First-principles data

formula & symmetry & theory & result \\
\hline
AgV3O8 & C2/m, no. 12 & DFT-r2SCAN & formation energy per atom -2.16 eV atom⁻¹ \\
Sc2Pd3Ga2 & C2/m, no. 12 & DFT-r2SCAN & imaginary part of the interband dielectric function at 0.5 eV 79; imaginary part of the interband dielectric function at 0.75 eV 57; imaginary part of the interband dielectric function at 1 eV 37; imaginary part of the interband dielectric function at 1.25 eV 26; imaginary part of the interband dielectric function at 1.5 eV 23; imaginary part of the interband dielectric function at 2 eV 13 \\
BaPd2SnAs & I4/mmm & DFT-r2SCAN & lightness (L*) 75; CIE a* 0.00; CIELAB b* (+ yellow, − blue) 10; C* value in CIELAB color space 10 \\
Ag3F & Pmm2, no. 25 & DFT-r2SCAN & closest Ag–F contact distance 2.40 angstrom; nearest-neighbour spacing d(Ag–Ag) 2.78 angstrom \\